Computed values

Compound  Case  Method  Remark  Co 2p3/2 BE (vs. EF, one-point calibration to experiment) [eV]
clean Co(0001) surface  surface Co atom (bonded to H and 9 Co, and to C of the adsorbate; level with the adsorbate-free surface's top heavy atom; one of 2 alike) beside intact adsorbed MgCp2, coverage = 1.19/nm2  PBEsol ΔSCF on r2SCAN+rVV10 geometries  its lab check passed, but had no case like this; partly dissociated, with a bond stretched by over 18%; its calibration, in a metal, may not carry over; at best metastable, as a reacted form is lower; about the mean of a spin-split line  778.17